Within r2SCAN, BaCa3Pd2O6 (#5) is found to have a Ba–neighbour distance averaged over the 7 closest atoms of 2.666 Å and a Ca–neighbour distance averaged over the 7 closest atoms of 2.550 Å.